Compound; Symmetry; System; Theory; Remark; Result
elemental ruthenium (Ru); P6₃/mmc, #194; interstitial F (Fᵢ) diffusion, along [001], the fastest diffusion direction; r2SCAN + harmonic transition-state theory; "not checked against measurements; most of the impurity would be trapped at vacancies, so a measured diffusivity would be lower; reaching this path from the most stable site may cost more"; "log₁₀ D (D in m²/s) at 100 °C -14.2; log₁₀ D (D in m²/s) at 400 °C -10.9; log₁₀ D (D in m²/s) at 800 °C -9.3; diffusion Ea (local Arrhenius slope, 400 °C) 0.56 eV; log₁₀[D₀/(m² s⁻¹)] at 400 °C -6.7"
Hf0.5Zr0.5O2/SiO2 on Si(001); -; mean line of the regular O atoms inside the amorphous Hf0.5Zr0.5O2 in a stack; PBEsol ΔSCF on HSE06 geometries; "one small model of the interface; includes this model's interface dipole"; O 1s binding energy shift with respect to the average peak position within the amorphous SiO₂ on the upper surface of the channel -1.44 eV
a rearranged form of bare β-Ga2O3(010), after replacing 10.2 O per nm² by S; -; 1.37 nm² cell; rev-vdW-DF2//r2SCAN+rVV10; a rebuilt layer, which a real surface needn't reach; modification-induced vacuum level shift, measured against the potential deep inside the slab -0.44 eV
[Ca(NH₂OH)(H₂O)₇]2+ in water; -; "square antiprismatic, singlet, ligand bound by 1 O on N, protonated at amine N; ligand, in any protonation state: hydroxylamine"; B3LYP-D4/C-PCM with no outer waters; -; "length of the O–H bond to the most positive H atom 0.970 Å; E_ZPE 549.6 kJ/mol; Ca coordination number 8"
cubic boron monoarsenide; F4̄3m, #216; Fe incorporated on the B sublattice, RTA solution at 300 K, charge-neutral centers with 1 unpaired electron, N_def = 1×10^20 cm^-3; HSE06 (partly with r2SCAN force constants) + T-matrix and Boltzmann transport; "the same calculation in r2SCAN missed its lab check; leaves out scattering by the defect's spin or reorientation; rough, as its spin state depends on the k-points"; "frequency up to which the spectral thermal conductivity integrates to 50% of κ_lat 5.5 THz; MFP at the 50% point of the phonon thermal conductivity accumulation function 59 nm"
InGaZnO₄ with an amorphous structure; -; "O atom (bonded to 2 In and 1 Ga; 2.87 Å from the defect) at an O vacancy holding one H (charge +1; as H on metal; the missing O was bonded to 2 In and 1 Ga; nearest metals Ga at 1.9 Å, In at 2.1 Å, In at 2.7 Å, In at 3.5 Å and In at 3.6 Å)"; r2SCAN; "such values missed their lab check; a learned potential made the glass"; "oxygen-17 quadrupolar coupling C_Q 5.44 MHz; electric-field-gradient (EFG) asymmetry η 0.48"
[In(C₆H₁₅NO₃)(H₂O)₃]3+ cation in aqueous media; -; "capped octahedral, singlet, ligand bound by 3 alcohol OH and 1 amine N, protonated at coordinated alcohol O ×3; ligand, in any protonation state: triethanolamine"; ωB97M-V/SMD//B3LYP-D4 with no outer waters; -; "highest occupied MO energy -10.808 eV; lowest virtual orbital energy εL (possibly a diffuse state) -0.035 eV; solvation energy ΔE_solv in implicit solvent -1706.0 kJ/mol; dipole moment relative to the centre of mass 6.05 D"
neutral Si–N hydrolysis of Si(OH)₃-NH₂ (Si3N4 cluster model) in water; -; alt. to lowest path found, associative mechanism, pure H₂O, 3 additional explicit H₂O; LC-ωPBE-D3(BJ)/SMD//B3LYP-D4; "this method missed its lab check; ωB97M-V's Si-N barriers are far below those from measured etch rates"; overall free-energy barrier ΔG‡ (25 °C, largest climb from the reactants or any earlier minimum) 55.8 kJ/mol
a-TiO₂ with a surface OH coverage of 4.1 per nm²; -; "reaction O-H* + Ru(tmm)(CO)3 → O-Ru(CO)3(tmm·H)* (Ru(tmm)(CO)3 = tricarbonyl(trimethylenemethane)ruthenium) at a full inhibitor layer of (dimethylamino)trimethylsilane (bound by SiMe3(NMe2) + H* → SiC3H9* + C2H7N; 3.4 per nm²), less one molecule per cell,, A = 1.46 nm² per cell"; ωB97M-V//r2SCAN+rVV10; "not checked against measurements; one patch of a glass that a learned potential made"; "TS energy relative to separated reactants 0.29 eV; activation barrier from the adsorbed state 0.94 eV; ΔE_rxn (separated reactants → adsorbed products) -0.96 eV"
chlorinated (1̄11)-oriented slab of monoclinic HfO₂ with 9.2 × 10¹⁴ chlorine atoms per cm²; -; reaction Hf* + 4 Cl* + 2 HNMe2(g) → Hf vacancy + HfCl2(NMe2)2(g) + 2 HCl(g) at a top Hf atom (originally bonded to 4 O and 3 Cl), surface area of 1.31 nm² per cell; HSE06-D3(BJ)//r2SCAN+rVV10; "r2SCAN+rVV10 missed its lab check on which materials etch; includes the strain of a crowded layer; may include a rearrangement of the surface"; overall reaction energy, normalised to the number of atoms removed 3.52 eV
gas-phase reaction Hf(NMe2)4(OH2) → Hf(NMe2)4 + H2O; -; -; PBE0-D3(BJ); a species has a lower, rearranged form; "Hf-O bond length to the leaving ligand in the reactant 2.549 Å; total Wiberg-Mayer bond index to the leaving ligand 0.18; relaxed force constant (1/compliance constant) of the scissile bond 24 N/m; QTAIM charge of the leaving ligand in the reactant -0.02 e; electronic bond dissociation energy without fragment relaxation 59 kJ/mol"
aqueous cleavage of the Si-O bond of Si(OH)3-OPO(OH)2 (a cluster model of phosphosilicate glass) by water (helped by H3PO4); -; 1 M etchant, 3 more waters treated explicitly, associative channel; PBE0-D3(BJ)/SMD//B3LYP-D4; this method missed its lab check; "overall free-energy barrier ΔG‡ (25 °C, largest climb from the reactants or any earlier minimum) 53.8 kJ/mol; log10 of the Eyring rate constant per bond (s⁻¹) at 25 °C and 1 M etchant 3.4"